Within r2SCAN with semicore states, an In atom (bonded to 6 O at 2.09 to 2.42 Å) in low-density a-InGaZnO4 (ρ = 4.75 g/cm³) (defect-free, quenched sample 2) (remark: such values missed their lab check, which had only other elements; a learned potential made the glass) is found to have a ¹¹⁵In nuclear quadrupole coupling constant (C_Q) of -304 MHz.